First-principles data

Within r2SCAN, the Ba_Hf-Sn_Hf complex in monoclinic HfO2 (in the q = -2 charge state) is found to have a net Bader charge of one oxygen atom located 1.1 Å from the centre of the defect of -1.30 e, a net Bader charge of one oxygen atom located 2.1 Å from the centre of the defect of -1.32 e, a net Bader charge of one oxygen atom located 2.2 Å from the centre of the defect of -1.31 e, a net Bader charge of one oxygen atom located 2.8 Å from the centre of the defect of -1.33 e, an average partial charge from Bader analysis of 2 hafnium atoms 3.0 Å away from the defect center of 2.62 e and a net Bader charge of one oxygen atom located 3.1 Å from the centre of the defect of -1.36 e.

The Zr_Y-V_Y complex in cubic Y2O3 (space group Ia-3, No. 206) (charge -2, on the Y site with 6 O at 2.28 Å and the Y site with 6 O at 2.25 to 2.33 Å, atom: O with 3 Y at 2.13 to 2.24 Å, 2.6 Å from the defect) was studied in r2SCAN, where its ground-state Bader charge of O equals -1.42 e and its change in O Bader charge relative to the perfect crystal equals 0.05 e.

Within r²SCAN on r²SCAN+rVV10 geometries, a surface O atom (bonded to Si, and to Si of the adsorbate; 0.1 Å above the adsorbate-free surface's top heavy atom) beside the adsorbed product of the step O-SiHCl2* + NH3 → O-SiHCl(NH2)* + HCl (earlier: SiHCl3 binds at O-H and loses Cl as HCl) on α-cristobalite SiO2(101) surface with 4.9 single silanol groups per nm² (θ = 0.61 nm⁻²) (remark: the product may have lower forms) is found to have a ground-state Bader charge of O of -1.62 e and a QTAIM charge of O in the presence of the core hole, including the hole's charge of -0.90 e.

Within r2SCAN, the Si_Hf-Ta_Hf complex in ordered Hf0.5Zr0.5O2 (space group Pc, No. 7) (polar orthorhombic phase, alternating Hf/Zr (001) layers, charge state +1) is found to have a q_Bader(O) for one atom 2.9 Å from the defect center (higher of 2 distinct values at this distance) of -1.29 e, an average partial charge from Bader analysis of 2 oxygen atoms 3.2 Å away from the defect center of -1.31 e, a net Bader charge of one oxygen atom located 3.4 Å from the centre of the defect of -1.31 e, a net Bader charge of one oxygen atom located 3.7 Å from the centre of the defect of -1.47 e, a net Bader charge of one oxygen atom located 3.9 Å from the centre of the defect of -1.28 e and a net Bader charge of one oxygen atom located 4.1 Å from the centre of the defect of -1.34 e.

Within r2SCAN, the Zn_Ga-V_O complex in beta-Ga2O3 (space group C2/m, No. 12) (charge +1, O position with CN 3 and d(O–Ga) = 1.84–1.94 Å, plus Ga position with CN 4 and d(Ga–O) = 1.84–1.87 Å) is found to have a net Bader charge of one oxygen atom located 3.6 Å from the centre of the defect of -1.30 e, a net Bader charge of one oxygen atom located 3.7 Å from the centre of the defect of -1.30 e, a net Bader charge of one oxygen atom located 3.8 Å from the centre of the defect of -1.30 e, an average partial charge from Bader analysis of 2 oxygen atoms 3.9 Å away from the defect center of -1.31 e, a net Bader charge of one oxygen atom located 4.0 Å from the centre of the defect of -1.30 e and a net Bader charge of one gallium atom located 4.2 Å from the centre of the defect of 1.90 e.

A surface O atom (bonded to H and 2 La, and to Zr of the adsorbate; level with the adsorbate-free surface's top heavy atom) beside the adsorbed product of the step O-H* + O-Zr(NEtMe)3* → (O)2Zr(NEtMe)2* + HNEtMe (earlier: Zr(NEtMe)4 binds at O-H and loses NEtMe as HNEtMe) on (0001)-oriented hexagonal La2O3 with a hydroxylated surface carrying 10.0 OH sites per nm² (θ = 0.83 nm⁻²) was studied in r²SCAN on r²SCAN+rVV10 geometries (remark: one of several forms of this termination; the surface is metastable, as it has a lower form; the product may have lower forms), where its ground-state Bader charge of O equals -1.35 e.

Within r2SCAN, the Y_Zr-V_O complex in monoclinic ZrO2 (charge -1, on the O site with 3 Zr at 2.05 to 2.16 Å, atom: O with 2 Zr at 2.00 to 2.11 Å and 1 Y at 2.16 Å, 2.2 Å from the defect) (remark: the vacancy's electrons may be shared out unevenly) is found to have a ground-state Bader charge of O of -1.33 e and a change in O Bader charge relative to the perfect crystal of -0.03 e.

A surface O atom (bonded to 2 Al, and to Al of the adsorbate; level with the adsorbate-free surface's top heavy atom) beside the adsorbed product of the step O-H* + AlBr3 → O-AlBr2* + HBr on hydroxyl-terminated α-Al2O3(0001) at a bridging OH coverage of 15.3 nm⁻² (θ = 0.73 nm⁻²) was studied in r²SCAN on r²SCAN+rVV10 geometries (remark: the product may have lower forms), where its ground-state Bader charge of O equals -1.65 e and its QTAIM charge of O in the presence of the core hole, including the hole's charge equals -0.93 e.

An O atom (in C4H9O; bonded to C, and to Si of the surface) of reacted tBuOH (split into C4H9O (on Si) and H (on Ge)) on H:Si0.5Ge0.5(100)-(2×1) with both atoms of every dimer singly H-terminated (θ = 0.82 nm⁻²) was studied in r²SCAN on r²SCAN+rVV10 geometries (remark: one random arrangement of the alloy; other products may be lower), where its ground-state Bader charge of O equals -1.39 e, its QTAIM charge of O in the presence of the core hole, including the hole's charge equals -0.81 e and its extra electrons in the adsorbate's Bader volumes with the core hole relative to the ground state (overestimate of charge transfer) equals 0.20.

Within r²SCAN on r²SCAN+rVV10 geometries, an O atom (in C2H6InO3; bonded to H and O; donating an H bond to O) of the adsorbed product of the step O-InMe2* + O3 → O-InMe(CH2-OOOH)* (earlier: InMe3 binds at O-H and loses Me as CH4) on surface-hydroxylated bixbyite-structured In2O3(111) bearing 3.4 bridge-bonded OH per nm² (θ = 0.56 nm⁻²) (remark: the product may have lower forms; less sure, as electrons probably drifted into a level that the hole pulls down) is found to have a QTAIM charge of O in the presence of the core hole, including the hole's charge of -0.45 e and an extra electrons in the adsorbate's Bader volumes with the core hole relative to the ground state (overestimate of charge transfer) of 0.28.

An O atom (in C2H5O; bonded to C, and to 3 Zn of the surface) of the adsorbed product of the step OH* + EtOH → OEt* + H2O on hydroxylated (0001) slab of wurtzite ZnO (bridging OH: 5.6 nm⁻²) (θ = 0.92 nm⁻²) was studied in r²SCAN on r²SCAN+rVV10 geometries (remark: the slab has an unscreened polarization field; the product may have lower forms), where its ground-state Bader charge of O equals -1.21 e, its QTAIM charge of O in the presence of the core hole, including the hole's charge equals -0.74 e and its extra electrons in the adsorbate's Bader volumes with the core hole relative to the ground state (overestimate of charge transfer) equals 0.29.